Calculated properties

## a-In₁₅As₂₇S₅₈ (at.%)
r2SCAN+rVV10 results
remark: a learned potential made the glass; this method failed its lab check; its conductivities tend to be low
κAF(300 K): 0.215 W/(m K)
Dth at 300 K: 0.144 mm²/s

## a-(SnO₂)₀.₆₈₆(In₂O₃)₀.₁₈₃(GeO₂)₀.₁₃
r2SCAN+rVV10 results
remark: a learned potential made the glass; this method failed its lab check; its conductivities tend to be low
κAF(300 K): 0.772 W/(m K)
Dth at 300 K: 0.317 mm²/s